Simulation summary

Calculations on Ag₅Al₂ (space group Immm) with DFT (r2SCAN) yield a states at the Fermi level per eV per atom of its element (Ag 4d) of 0.051 and a states at the Fermi level per eV per atom of its element (Al 3p) of 0.38.

With DFT (r2SCAN), we obtain for CaAg (space group Cmcm) a states at the Fermi level per eV per atom of its element (Ca 3d) of 0.57 and a states at the Fermi level per eV per atom of its element (Ag 4d) of 0.029.